Formula & Space group & System & Functional & Remark & top zone-centre optical mode [cm⁻¹] & expt. \\
\hline
Tl2Al2SeTe3 & P3m1, no. 156 & - & r2SCAN+rVV10 & without LO-TO splitting & 356 & - \\
CoRuAu2 & I-4m2, no. 119 & on the lattice of RuRhAu2 & HSE12s & doubtful: the result may have an error that comes from the set-up or the analysis; without LO-TO splitting & 365 & - \\
Zr4NiCu & P4/mmm, no. 123 & - & r²SCAN & without LO-TO splitting & 225 & - \\
Ti2Sn & P63/mmc, no. 194 & at 4 GPa & PET-MAD-S 1.6 (machine-learned potential) & without LO-TO splitting & 283 & - \\
YHfN2 & R-3m, no. 166 & - & optB88-vdW & without LO-TO splitting & 552 & - \\
Zr2SSe3 & P-3m1 & - & r2SCAN+rVV10 & without LO-TO splitting & 311 & - \\
In3GaO6 & R3 & - & r²SCAN & without LO-TO splitting & 632 & - \\
CsRbLi3I5 & Cm & - & r²SCAN & without LO-TO splitting & 303 & - \\
NaCl-type stannous selenide & - & -3% uniaxial strain along [111] & DFT-LDA & without LO-TO splitting & 65 & - \\
SnTi3C2Ge2 & Pmm2, no. 25 & - & SevenNet-0 (machine-learned potential) & doubtful: it relaxed to a cell whose proportions differ from the given one's by over 8%; without LO-TO splitting & 664 & - \\
Mg4Pt3AuGa2 & C2 & - & GGA-PBEsol & without LO-TO splitting & 293 & - \\
cubic lead(II) titanate & Pm-3m, no. 221 & - & HSE & without LO-TO splitting & 487 & PbTiO3 (tetragonal, P4mm): highest zone-centre phonon 794 cm⁻¹ (single crystal, A1(LO3) mode, Raman) \\
AlNbO4 & F-43m & - & PET-OMAD-S (machine-learned potential) & without LO-TO splitting & 1017 & - \\
Ir4GeSi & P4/mmm & on the lattice of Ni4GeSi & HSE & without LO-TO splitting & 543 & - \\
AgCo7 & P4/mmm, no. 123 & - & EAM (force field) & without LO-TO splitting & 307 & - \\
GaBAs2 & P-4m2, no. 115 & - & r²SCAN & without LO-TO splitting & 615 & - \\
Fe4Ir & I4/m, no. 87 & +2% uniaxial strain along [110] & r²SCAN & without LO-TO splitting & 300 & - \\
SrAuH3 & R3m, no. 160 & - & GGA-PBEsol & without LO-TO splitting & 1669 & - \\
HfTiN2S & I4mm, no. 107 & -1% biaxial strain in the (001) plane & r²SCAN & without LO-TO splitting & 692 & - \\
In2Te & Cmcm, no. 63 & - & r²SCAN & without LO-TO splitting & 110 & - \\
InGa3Al2Sb6 & Cm, no. 8 & - & HSE & without LO-TO splitting & 321 & - \\
LaInS2 & R-3m, no. 166 & - & HSE & without LO-TO splitting & 239 & - \\
HfMo4Se9Te & P3m1 & - & r2SCAN+rVV10 & without LO-TO splitting & 298 & - \\
SnHfSi2O8 & C2/m, no. 12 & - & r²SCAN & without LO-TO splitting & 868 & - \\